* AlMoB2O6 in R-3, #148, temperature: 300, mass of: Al, mass: 96.0: Boltzmann equation in r2SCAN, with Al's mass set to 96 mean relative phonon linewidth at 300 K (BTE, r2SCAN, one element's mass changed) 0.76 %, wave-like tunneling fraction of the lattice thermal conductivity at 300 K from the Boltzmann transport equation in r2SCAN with the mass of one element altered 1.01 %, Γ_4ph/Γ_total of heat-carrying phonons at 300 K (r2SCAN, BTE, mass of one element changed) 2.0 %, phonon MFP at 50% κL accumulation at 300 K from the r2SCAN BTE with the atomic mass of one element modified 90.0 nm
* AlBeB in F-43m, #216, temperature: 300, grain: 20, mass of: Be, mass: 3.0: Boltzmann equation in r2SCAN+rVV10, with Be's mass set to 3 mean relative phonon linewidth at 300 K (BTE, r2SCAN, one element's mass changed) 1.39 %, wave-like tunneling fraction of the lattice thermal conductivity at 300 K from the Boltzmann transport equation in r2SCAN with the mass of one element altered 0.78 %, Γ_4ph/Γ_total of heat-carrying phonons at 300 K (r2SCAN, BTE, mass of one element changed) 5.0 %, phonon MFP at 50% κL accumulation at 300 K from the r2SCAN BTE with the atomic mass of one element modified 127.6 nm
* AuZnAgSiTe4 in I-4, #82, temperature: 300, mass of: Au, mass: 108.0: Boltzmann equation in r2SCAN, with Au's mass set to 108 mean relative phonon linewidth at 300 K (BTE, r2SCAN, one element's mass changed) 8.93 %
* Cu2AgPSe4 in I-42m, #121, temperature: 300, mass of: Ag, mass: 23.0: Boltzmann equation in r2SCAN, with Ag's mass set to 23 mean relative phonon linewidth at 300 K (BTE, r2SCAN, one element's mass changed) 8.47 %
* Zr3PbSr2O9 in Pnma, #62, temperature: 300, mass of: Sr, mass: 40.1: Boltzmann equation in r2SCAN, with Sr's mass set to 40.1 mean relative phonon linewidth at 300 K (BTE, r2SCAN, one element's mass changed) 3.47 %, wave-like tunneling fraction of the lattice thermal conductivity at 300 K from the Boltzmann transport equation in r2SCAN with the mass of one element altered 40.56 %, Γ_4ph/Γ_total of heat-carrying phonons at 300 K (r2SCAN, BTE, mass of one element changed) 9.6 %, phonon MFP at 50% κL accumulation at 300 K from the r2SCAN BTE with the atomic mass of one element modified 8.8 nm